* WSi2 (space group I4/mmm), S at a vacancy trap on the W sublattice, S coordinated by 5 Si: r2SCAN (remark: not checked against measurements) binding energy of interstitial sulfur to the vacancy excluding ZPE (positive for attraction) 5.11 eV, E_b of interstitial S to the vacancy (with ZPE, E_b > 0 for attraction) 5.14 eV